Calculated properties

Co3CrS6 (R-3) was studied in MACE-MPA-0 (machine-learned potential), where its bulk elastic modulus equals 76 GPa.

Within HSE06, AsMg2P3Pb2 (C2) (with the lattice vectors of Mg2Sn2P3As) is found to have a bulk elastic modulus of 66 GPa.

Experiment gives InP (NaCl, Fm-3m) a bulk modulus of 130 GPa (high-pressure phase, extrapolated to zero pressure, ADXD). NaCl-type InP (pressure: 1 GPa) was studied in MACE-MPA-0 (machine-learned potential), where its bulk elastic modulus equals 87 GPa.

Within PET-OMat-S (machine-learned potential), MnTiF6 (Fm-3m) is found to have a bulk elastic modulus of 71 GPa.